Ac2BeO4 (space group No. 14) | r2SCAN | ε_inf: 4.30 | lowest zone-center optical phonon frequency: 52 cm⁻¹ | highest optical phonon frequency for q → 0 including the nonanalytic term: 845 cm⁻¹ | mean polar phonon frequency: 91 cm⁻¹
ordered Ta1.25Nb0.75O3 (space group No. 1) | HSE06 | magnetization M: 0.00 μ_B/atom
TaVO5 (space group Pnma) | r2SCAN+D4 | enthalpy of formation: -2.85 eV per atom
GdAu3O6 (space group No. 164) | r2SCAN | mass density: 9.72 g cm⁻³ | energy relative to competing phases: -18 meV per atom | cohesive energy (E_coh): 4.24 eV per atom